Simulation summary

interstitial H near the interface of amorphous SiO2 on β-Ga2O3(-201), 5.2 Å into the β-Ga2O3 from interface 2, bonded to 1 O at charge +1, bonded to 2 Ga at charge -1 by TASK (remark: one site in one model; a metastable level in HSE06; the H stays a proton, with its electrons on the stack's own atoms; the same calculation in HSE06 missed its lab check) → (+1/0) charge transition level above the VBM of β-Ga2O3 4.17 eV, (0/-1) charge transition level above the VBM of β-Ga2O3 2.36 eV